Calculated properties

Compound; Space group; Functional; Result
GeCl2; P212121; rVV10; lowest Γ-point phonon frequency excluding acoustic modes (imaginary reported as negative) 46.21 cm^-1
FeGeF6; R-3; LDA+U; magnetization M 0.50 Bohr magnetons per atom
RbSnH2; C2; r²SCAN+SOC; conduction-band effective mass 0.45 m0
Al3PAsSb; P3m1; r²SCAN+D4; calculated E_g 0.51 eV